Pt_5/ML-MoSe2 (ML = monolayer), lowest-energy isomer identified, without surface reaction / rev-vdW-DF2 (remark: the same calculation in r2SCAN+rVV10 missed its lab check) / average adatom–adatom binding energy per atom of the cluster, isolated-adatom reference (positive = attractive) 0.93 eV / energy required to detach a single atom from the cluster onto the bare surface as an isolated adatom 1.21 eV / formation energy per metal atom (reference: bulk metal) 2.04 eV / energy to split into supported clusters of 3 and 2 atoms 2.63 eV
ordered In0.75Al0.25As (space group P-43m, #215), vanadium atom occupying an In lattice site, ordered phase of the alloy, optimal growth conditions for incorporation, chemical potentials of -1.36 eV (V) and -0.72 eV (In) relative to their elemental references / r²SCAN+rVV10 with HSE06 band edges (remark: not checked against measurements) / charge-state +1 formation energy (E_F at the VB maximum) 1.20 eV / charge-state 0 formation energy (E_F at the VB maximum) 1.24 eV / charge-state -1 formation energy (E_F at the VB maximum) 2.60 eV / energy of defect formation with the Fermi level at the gap centre 1.24 eV
A-La2O3, Ti atom occupying a La lattice site, charge +2, spin 1/2, about Cs symmetry, nucleus: Ti with 4 O at 1.82 to 1.84 Å, part of the defect, 3.32 Å from the atom with the most spin / DD-PBE0 on HSE06 geometries (remark: transition-metal guests' couplings missed their lab check) / ⁴⁷Ti isotropic hyperfine coupling constant 0.74 MHz / dipolar hyperfine constant T for ⁴⁷Ti (A∥ = a_iso + 2T) -0.10 MHz
zinc-blende AlAs (space group F-43m), interstitial Ge, in the lowest form on its migration path / HSE (remark: not checked against measurements) / relaxation volume in charge state +2 with the Fermi level at the valence band maximum 15.5 Å³ / relaxation volume ΔV_rel of the +2 charge state, Fermi energy at the conduction band edge 8.7 Å³
reaction Mo((CH3)3CN)2(N(CH3)2)2* → Mo((CH3)3CN)2(N(CH3)2)* + N(CH3)2* on Mo(321) precovered with 3.0 N(CH3)2 per nm², supercell area of 1.67 nm² / rev-vdW-DF2 (remark: this method missed its lab check on clean surfaces' barriers; the program warned about an electronic state; an adsorbed state may be short-lived) / forward activation barrier from the adsorbed reactant 1.02 eV
6-atom Au cluster on TiN(111) capped by 1 ML F occupying the N sites of the following layer, lowest-energy isomer identified, without surface reaction / GGA-PBEsol (remark: the same calculation in r2SCAN+rVV10 missed its lab check; a larger cell may hold a lower, longer shape; an idealized termination) / formation energy per metal atom (reference: bulk metal) 1.50 eV / average binding energy per atom of the supported cluster, free-atom reference (positive = bound) 2.24 eV
wurtzite GaN (space group P63mc), Cd on Ga's site next to a vacancy of N, charge +1, spin 1/2, about Cs symmetry, nucleus: Ga with 4 N at 1.93 to 1.99 Å, 5.16 Å from the atom with the most spin / HSE (remark: this charge is never the stable one; rough, as it's sensitive to the k-mesh; the isotropic part lacks core polarization) / A_iso(⁶⁹Ga) 21.8 MHz / anisotropic part (A∥ − a_iso)/2 of the ⁶⁹Ga hyperfine interaction 1.50 MHz
zinc-blende SiGe (space group F-43m), Ir on Si's site, an ordered alloy, net spin 1 μB at charge 0 and 0 μB at charge -1 / HSE (remark: the same atoms are lower as another defect; the spin is unsure) / (0/-) level relative to the valence band maximum 0.83 eV / (0/-) level's depth below the conduction band minimum 0.26 eV
clean (10-10) facet of AlN, etch step SF4(g) → 2 F (each on 1 Al) + SF2 (on 1 N), with the surface's Al-N formed, and Al-N parted (SF4 breaking its S-F bond), cell area 0.93 nm² / r²SCAN+rVV10 (remark: crowded by its periodic images) / change in zero-point energy from the separated reactants to the product 0.01 eV
amorphous In-Ga oxide (In:Ga = 2:1), Ga atom (neighbours O at 1.83, 1.84 and 1.86 Å; H at 1.61 Å; nearest metal Ga at 3.06 Å; 1.61 Å from the defect) at an O vacancy holding two H (charge +2; as one H on metal and a hydroxyl; the missing O was bonded to 2 In and 2 Ga; nearest metals Ga at 1.8 Å, Ga at 1.9 Å, In at 2.7 Å, In at 3.2 Å and Ga at 3.5 Å) / r²SCAN (remark: such values missed their lab check; a learned potential made the glass; includes a lasting rearrangement of the glass) / C_Q(⁷¹Ga) 13.2 MHz / η (EFG) 0.52
monoclinic HfO2 (space group P2_1/c, #14), N atom occupying an O lattice site next to a Ta atom occupying a Hf lattice site, charge state +1, total spin 1/2, O site with CN = 3 (avg. O–Hf 2.08 Å), point group ≈ C1 / r²SCAN on HSE06 geometries (remark: this charge is never the stable one) / total net spin on hafnium atoms -0.01 electrons / total net spin on nitrogen atoms 0.81 electrons / total net spin on oxygen atoms 0.21 electrons / total net spin on tantalum atoms -0.02 electrons
CuAu-ordered Ga0.5Al0.5As, Ba atom occupying an Al lattice site, chemically ordered alloy, elemental reservoirs (Δμ_i = 0 for all species) / r²SCAN with HSE06 band edges (remark: not converged with the cell's size; not checked against measurements) / energy of defect formation with the Fermi level at the gap centre 1.92 eV / thermodynamically stable charge state at E_F = E_VBM + E_g/2 -1 e
reaction RhCl3* → RhCl2* + Cl* on Si-terminated MnP-type RhSi(011) (axes b < a < c) precovered with 7.6 CH3 per nm², supercell area of 1.58 nm² / harmonic transition-state theory on optB88-vdW//rev-vdW-DF2 (remark: the same calculation in rev-vdW-DF2 missed its lab check on clean surfaces' barriers; the layer rearranges into a higher form than its reference, and a lower one may exist; the search may have missed a lower arrangement of the layer; may be too fast, as any rise to the separated fragments isn't counted) / log10(k_f/s⁻¹) at 200 °C 9.9 / log10(k_f/s⁻¹) at 300 °C 10.4 / log10(k_f/s⁻¹) at 400 °C 10.7 / base-10 logarithm of the reaction probability per incident gas molecule at 300 °C, if not blocked by the layer 0.0
amorphous Ga-Zn oxide (Ga:Zn = 5:1), O atom (neighbours Ga at 1.80 Å (which has 4 O), Ga at 1.81 Å (4 O); 3.35 Å from the defect) at an O vacancy (charge 0; the missing O was bonded to 3 Ga; nearest metals Ga at 1.5 Å, Ga at 1.7 Å, Ga at 2.4 Å, Ga at 3.1 Å and Ga at 3.4 Å) / r²SCAN with a full core hole (remark: such values missed their lab check; a learned potential made the glass) / defect-induced shift of the same atom's O K-edge onset -0.76 eV / O K-edge NEXAFS centroid shift referenced to the same atom without the defect -0.49 eV
amorphous In-Ga mixed oxide with a molar In-to-Ga ratio of 1:1, O atom (bonded to 2 In and 1 Ga; 2.63 Å from the defect) at interstitial H (charge -1; as a hydroxyl; nearest metals Ga at 2.4 Å, In at 2.5 Å, In at 2.6 Å, Ga at 2.6 Å and Ga at 2.8 Å) / r²SCAN (remark: such values missed their lab check; a learned potential made the glass; it may ionize in a larger cell; metals trap two of the electrons, and in HSE06 such forms are almost never as stable as charge +1; includes a lasting rearrangement of the glass) / oxygen-17 quadrupolar coupling C_Q 3.03 MHz / η (EFG) 0.63
a-InGaZnO4 model prepared by cooling at 3 K/ps, Zn atom (bonded to 4 O; 3.24 Å from the defect) at an O vacancy holding one H (charge -1; as H on metal; the missing O was bonded to 3 Ga; nearest metals Ga at 1.7 Å, Ga at 2.0 Å, Ga at 2.2 Å, Ga at 3.0 Å and Zn at 3.3 Å) / r²SCAN (remark: not checked against measurements; a learned potential made the glass; metals trap two of the electrons, and in HSE06 such forms are almost never as stable as charge +1; without the cell's charged background, about 0.2 eV higher per unit of positive charge; with the core hole its sign may differ) / initial-state zinc 1s core-electron binding energy minus its mean value in the film without defects -0.59 eV / initial-state ΔBE(Zn 1s) vs. the same atom without the defect 0.00 eV
ferroelectric Pca2_1 HfO2(001) film sandwiched between Ti-terminated TiN(111) electrodes under short-circuit conditions, 8 cation planes thick, rock-salt TiN strained to fit the film, abrupt single-domain model, polarization counted from cubic fluorite, with 1/2 O added and 1/2 H added for each outermost cation at its top interface, polarized toward the top interface / r²SCAN+rVV10 (remark: not checked against measurements) / polarisation along the film normal at mid-thickness as a proportion of its bulk value 99 %
SiCl4* → SiCl3* + Cl* step on Ni-terminated δ-Ni2Si(100), indexed with b < a < c, at an Si precoverage of 13.4 nm⁻², supercell area of 1.05 nm² / harmonic transition-state theory on rev-vdW-DF2 (remark: this method missed its lab check on clean surfaces' barriers; the saddle is mainly another motion than the bond's breaking) / log10(k_f/s⁻¹) at 200 °C 7.0 / log10(k_f/s⁻¹) at 300 °C 7.9 / log10(k_f/s⁻¹) at 400 °C 8.5 / log10 of the reaction probability per gas-surface collision at 300 °C -4.4
Cl-doped CdTe (F-43m, 2.3×10²⁰ cm⁻³, 1.56% of Te sites substituted), ordered neutral dopants, r2SCAN+rVV10 lattice parameters of the pristine host, spin-orbit coupling neglected / TASK on r²SCAN geometries (remark: not checked against measurements) / VBM energy of the doped crystal relative to the pristine VBM, after alignment at the host cores -0.026 eV / unfolded weight at the valence band edge E_v 96 % / VBM weight on Cl 0.1 % / doping-induced conduction band edge shift (aligned at the host cores) -0.086 eV / spectral weight P_Km(k) of the conduction band edge state 96 % / Cl character of the CBM 0.7 %
α-cristobalite SiO2(101) with 4.9 NH2 per 100 Å², etch step (*O)3Si(NH2) + HCl(g) → (*O)2SiCl(NH2) + *OH (HCl breaking the Si-O back bond), cell area 1.63 nm² / transition-state theory on r²SCAN+rVV10 (remark: this method missed its lab check on barriers; a higher saddle may lie on the way; a proton is already shared or passed in the adsorbed state; the surface is metastable, as it has a lower form) / log₁₀ of the surface reaction rate constant k (s⁻¹) from the adsorbed state at 25 °C -19.2 / log₁₀ of the surface reaction rate constant k (s⁻¹) from the adsorbed state at 250 °C -5.5 / log₁₀ of the surface reaction rate constant k (s⁻¹) from the adsorbed state at 600 °C 1.8
Ge-I, N on a lattice site next to N on a lattice site, at the measured lattice, charge 0, D3d symmetry, local vibrational mode: the 3rd highest of 3 / r²SCAN (remark: a nearby empty level may soften the modes too much; the cell may be too small) / harmonic wavenumber ν̃ 309 cm⁻¹ / vibrational wavenumber in the harmonic approximation using a cell with 64 sites and a single k point 311 cm⁻¹ / ω_harm (¹⁴N → ¹⁵N at both defect N sites) 305 cm⁻¹
regular O atom near the interface of Si4O5N2 on Si(001), 0.5 Å into the amorphous Si4O5N2 from interface 2, total charge +1, reaction: H in a bond of the channel → H on the interface's O / r²SCAN + transition-state theory with a kT/h prefactor (remark: one path at one site in one model; not checked against measurements) / order of magnitude, log10(k/s⁻¹), of the forward rate with zero-point vibrational energy correction at 125 °C -5.1 / order of magnitude, log10(k/s⁻¹), of the forward rate with zero-point vibrational energy correction at 400 °C 2.5 / log10(k_reverse [s⁻¹]) at 125 °C, incl. ZPE 3.3 / log10(k_reverse [s⁻¹]) at 400 °C, incl. ZPE 7.4
PtSSe/PtS2 heterobilayer (top/bottom) in AbC/AcB stacking, upper layer Se-Pt-S bottom to top, stacking sequence read from the bottom up, capital letters denote anions, lattice-matched by strain / rev-vdW-DF2 (remark: not checked against measurements; sensitive to the choice of valence shells) / interlayer distance between facing atomic planes 2.827 angstrom
non-crystalline In–Ga–Zn oxide with [In]:[Ga]:[Zn] = 1:2:1, O atom (bonded to 1 In, 1 Ga and 1 Zn at 1.84 to 2.10 Å), no defects, quench #8 / r²SCAN with semicore states (remark: such values missed their lab check; a learned potential made the glass) / oxygen-17 quadrupolar coupling C_Q 4.78 MHz
gas-phase reaction Al(N(CH3)2)3 + PH3 → Al(N(CH3)2)2(PH2) + HN(CH3)2 / transition-state theory with Eckart tunneling on r²SCAN-D4//ωB97X-D3(BJ) (remark: the same calculation in ωB97M-V missed its lab check on rates) / log10 of the high-pressure-limit rate constant (cm³ molecule⁻¹ s⁻¹) at 100 °C -19.2 / log10 of the high-pressure-limit rate constant (cm³ molecule⁻¹ s⁻¹) at 200 °C -17.9 / log10 of the high-pressure-limit rate constant (cm³ molecule⁻¹ s⁻¹) at 300 °C -17.0 / log10 of the high-pressure-limit rate constant (cm³ molecule⁻¹ s⁻¹) at 400 °C -16.4
gaseous Sb(CF3)3, name: tris(trifluoromethyl)antimony / binary-encounter-Bethe (BEB) theory on G0W0 levels//ωB97X-D3(BJ) (remark: not checked against measurements) / peak position of the electron-impact ionization cross section 110 eV
anti-aligned MgCl2-on-PtSe2 bilayer in the AbC BaC registry, stacking sequence read from the bottom up, capital letters denote anions, lattice-matched by strain / LDA (remark: not checked against measurements) / energy difference relative to the AbC AcB stacking configuration -1.92 meV per unit cell / interlayer distance between facing atomic planes 3.044 angstrom / electrostatic potential jump from the vacuum below to the vacuum above 184.6 mV / ω_shear (rigid layers) 17.9 cm⁻¹ / rigid-layer breathing mode frequency 34.8 cm⁻¹
amorphous Ga-Zn mixed oxide with a molar Ga-to-Zn ratio of 1:1, O atom (bonded to 1 Ga and 3 Zn at 1.91 to 2.17 Å), no defects, quench #8 / r²SCAN with semicore states (remark: such values missed their lab check; a learned potential made the glass) / oxygen-17 quadrupolar coupling C_Q -2.86 MHz
reactant adduct in the vapor-phase protolysis step Al(CH3)2Cl + CH3SH → Al(CH3S)(CH3)2 + HCl, calculated as a singlet / ωB97X-D3(BJ) / separation of the hydrogen and chlorine atoms between which the reaction forms a bond 3.23 angstrom / H-Cl Mayer bond order (bond formed by the reaction) 0.00
amorphous In-Ga mixed oxide with a molar In-to-Ga ratio of 3:1, O atom (bonded to 4 In; to 3 In without the defect; 3.63 Å from the defect) at interstitial H (charge -1; as H on metal; nearest metals Ga at 1.6 Å, In at 2.4 Å, In at 3.1 Å, In at 3.3 Å and Ga at 3.6 Å) / r²SCAN (remark: not checked against measurements; a learned potential made the glass; usually not the lowest form at this charge; includes a lasting rearrangement of the glass; without the cell's charged background, about 0.2 eV higher per unit of positive charge; with the core hole its sign may differ) / initial-state oxygen 1s core-electron binding energy minus its mean value in the film without defects 0.29 eV / initial-state ΔBE(O 1s) vs. the same atom without the defect 0.28 eV
Si30C10O55H30 supercell representing OSG (SiCOH) with 1 terminal methyl per 3 Si, reaction Si-CH3 + H2S → Si-SH + CH4 of one molecule with one Si-CH3 bond, single site chosen for a low-energy product: bond length 1.84 Å, Si under attack with 3 O and 1 C neighbors, departing C with 3 H and 1 Si neighbors and angles to the bond of 110°, 111° and 112° / transition-state theory on r²SCAN+rVV10 (remark: not checked against measurements; the glass is a bond-switching model; no tunnelling or back reaction) / log10 prefactor (s⁻¹, incl. ZPE term, 900 °C) 11.1
reaction CHCN* → CH* + CN* on Al/Cu-terminated η2-CuAl(001) (axes b < c < a) / RPBE//rev-vdW-DF2 (remark: not checked against measurements) / energy change of the surface reaction, each species adsorbed on its own 0.65 eV